formula; space group; system; functional; remark; result
Pd2AgZn6; P-62m; -; DFT (PBEsol); -; DOS near EF (about ±0.2 eV) 0.286 states/eV per atom
TiSnS3Se; -; freestanding sheet; hybrid DFT (HSE06); doubtful; ionisation energy 6.7 eV
IrNi3 intermetallic; P4/mmm, tetragonal; -; rev-vdW-DF2+SOC; -; calculated electronic band gap 0.0 eV
Ca2Ru2O7; I41/amd; Ga substituting for Ca, 1 in 8; DFT (PBEsol); -; "cell parameter a 7.138 Å; lattice parameter c 10.10 Å; average distance from the dopant site to its 2 nearest neighbors 1.828 Å; volumetric strain based on volume per atom -0.952 %"
SrZn2Al2; I4/mmm; -; DFT (r2SCAN); -; "cell parameter a 4.237 Å; lattice parameter c 11.33 Å; mass per unit volume 4.449 g/cc; mean distance to the closest neighbouring atom 2.728 Å; shortest interatomic distance 2.567 Å"
barium zinc oxide Ba4ZnO; Cmcm, orthorhombic; (100) surface, 10.2 Å thick; vdW-DF2; -; DOS near EF (about ±0.2 eV) 0.619 states/eV per atom
thallium gold iodide TlAuI6; C2/m, monoclinic; (100) surface, 14.7 Å thick; DFT (PBEsol); -; γ_surf 0.2 J/m2
indium aluminum arsenide In7AlAs8; Pmm2, orthorhombic; neutral Al on the In site (site 2 of 5), 32-atom simulation cell; revPBE0; -; "calculated width of the largest electronic gap close to EF 1.258 eV; calculated ε(lowest unoccupied) − ε(highest occupied) 1.258 eV"
Ti2VIr intermetallic; Fm-3m, cubic; -; LAK; -; calculated electronic band gap 0.0 eV
tungsten silicide W5Si3; C2/c, monoclinic; Hf at the W position (15-fold site), substituted fraction x = 1/20; DFT (PBEsol); -; substitution energy -1.2 eV
Zn2OSe; I-42d; -; hybrid DFT (HSE06); -; calculated electronic band gap 1.8 eV
GaAl2P2Sb(010); Cm, monoclinic; 6.0 Å thick; hybrid DFT (HSE06); -; calculated direct gap Eg,dir 1.038 eV
InBi; P4/nmm; -; LDA (VWN); -; DOS near EF (about ±0.4 eV) 0.356 states/eV per atom
3R-AgInO2; -; Li at the In position, substituted fraction x = 1/7; SevenNet-0+D3(BJ) (machine-learned potential); -; substitution energy 1.8 eV
MnAl2 intermetallic; Fddd, orthorhombic; (010) surface, 5.9 Å thick; DFT (PBEsol); -; net magnetic moment μ 0.7 μ_B/atom
Sc3GeTe2(001); Fddd, orthorhombic; 6.0 Å thick; r²SCAN+SOC; doubtful: it includes the strain energy of another functional's geometry; γ_surf 1.4 J/m2